{"compound": "triclinic PbCeAg2Br8", "space_group": "P-1, no. 2", "method": "r2SCAN+rVV10", "distance to the next valence band [eV]": 0.22}
{"compound": "orthorhombic Ta2Pd3Se8", "space_group": "Pbam, no. 55", "method": "DFT-r2SCAN", "distance to the next valence band [eV]": 0.00}
{"compound": "SrLa4Si3O13", "space_group": "P63", "method": "DFT-r2SCAN", "distance to the next valence band [eV]": 0.20}
{"compound": "Sc(OH)Br2·5H2O", "space_group": "P-1", "method": "r2SCAN+rVV10", "distance to the next valence band [eV]": 0.20}